{"compound": "AgInSn", "space_group": "P1", "method": "r2SCAN meta-GGA", "absorption of a small sphere in water (400 to 700 nm) [μm²/μm³]": 9.4, "absorption of a small sphere in water (700 to 1350 nm) [μm²/μm³]": 2.5}
{"compound": "ZnRhSrSi2", "space_group": "I-4m2", "method": "r2SCAN meta-GGA", "absorption of a small sphere in water (400 to 700 nm) [μm²/μm³]": 20, "absorption of a small sphere in water (700 to 1350 nm) [μm²/μm³]": 8.8}